compound  symmetry  case  functional  remark  defect formation energy [eV]
Au1 Cu5 Pt6  Immm, no. 71  neutral platinum on the copper site (Pt_Cu) (site 2 of 3), 36-atom simulation cell, with respect to the elemental phases  r²SCAN+SOC  doubtful: it includes the strain energy of another functional's geometry  0.21